[r2SCAN meta-GGA] Ta2W2S7Te in P1, Nb-for-Ta substitution (Nb_Ta) (4-fold site), on 1 of 4 sublattice sites: average DOS within approximately ±0.4 eV of the Fermi level = 0.438 states/eV per atom
[r2SCAN meta-GGA] (100)-oriented VCo3Ni4 surface in I4/mmm, 6.9 Å slab (remark: doubtful): average nearest-neighbour interatomic distance = 2.400 Å, slab thickness between the outermost nuclei = 5.380 Å, shortest interatomic distance = 2.372 Å
[HSE06 hybrid DFT] BaMgAg, (001)-oriented film, roughly 9 angstroms thick, using the ordered phase's crystallographic axes, outermost barium atoms replaced by europium: net magnetization = 1.19 μ_B/atom
[HSE06 hybrid DFT] double perovskite La2ZnPtO6, Se-for-O substitution (Se_O) (site 3 of 3), on 1 of 24 sublattice sites: calculated largest Eg near the Fermi energy = 2.901 eV, calculated energy gap between occupied and unoccupied states = 2.901 eV